Formula & Case & Theory & Remark & Permittivity between fields of ±1 MV/cm (normal to the film) & Polarization induced by 1 MV/cm (normal to the film) [μC/cm²] & Energy density stored at 1 MV/cm (normal to the film) [J/cm³] \\
\hline
anatase polymorph of TiO2 & (001) film at -2% biaxial strain, space group I41/amd, the ideal anatase cell's axes a ≤ b, single domain at 0 K and fixed strain & r2SCAN+rVV10 with PBEsol's Born charges and ε∞ & this method missed its lab check & 27.4 & 2.34 & 1.17 \\